Computed values

| compound | symmetry | system | method | remark | total energy with respect to the P3m1 structure [meV/atom] |
|---|---|---|---|---|---|
| zinc-blende Sn₀.₅Ge₀.₅ | - | - | DFT-PBEsol | - | -51.93 |
| ordered In₀.₅Ga₀.₅Se | P4/ncc, tetragonal | - | PET-MAD-S 1.6 (machine-learned potential) | doubtful: it includes the strain energy of another functional's geometry | 55.07 |
| Zn2SSe | R3m | - | DFT-PBE | - | -1.47 |
| 6H-SiC | - | initial space group P63mc, form 1 | PET-OMat-S (machine-learned potential) | - | 0.50 |
| wurtzite Si₀.₅Ge₀.₅ | - | - | DFT-r2SCAN | - | 1.53 |
| ordered In₀.₅Al₀.₅N | I4̄2d, tetragonal | - | PET-OMat-S (machine-learned potential) | - | -89.90 |
| zinc-blende ZnS | F4̄3m, cubic | - | PBE+D3(BJ) | doubtful: it includes the strain energy of another functional's geometry | -1.06 |
| CdZnSe2 | R3m | - | Stillinger-Weber (force field) | - | 0.00 |
| ordered Cd₀.₅Zn₀.₅S | R3m, rhombohedral | - | PET-MAD-S 1.6+D3(BJ) (machine-learned potential) | - | -0.90 |
| RuNi | R3̄m, rhombohedral | - | WC | doubtful: it includes the strain energy of another functional's geometry | 10.72 |
| ordered CdSe₀.₅Te₀.₅ | P4̄m2, tetragonal | - | SCAN | - | -5.98 |
| ordered Si₀.₅Sn₀.₅ | P6₃mc, hexagonal | - | DFT-r2SCAN | - | -14.76 |
| 3C-GeC | - | - | r²SCAN+SOC | - | -1.42 |
| MgZn₂O₃ | P3̄m1, trigonal | - | MACE-MPA-0 (machine-learned potential) | - | 72.56 |
| CuAu-ordered In₀.₅Ga₀.₅Sb | P4̄m2, tetragonal | - | MACE-MPA-0 (machine-learned potential) | - | -7.89 |
| Y₃ScO₆ | R3̄, rhombohedral | - | MACE-MPA-0 (machine-learned potential) | - | -107.1 |
| CoZnO₂ | R3̄m, rhombohedral | initial space group C2/m | DFT (LDA) | doubtful: it includes the strain energy of another functional's geometry | 74.49 |
| ordered InP₀.₅As₀.₅ | P4̄m2, tetragonal | - | GFN1-xTB (tight binding) | - | -9.24 |
| ordered Cd₀.₅Hg₀.₅Se | P4̄m2, tetragonal | - | Stillinger-Weber (force field) | - | -0.05 |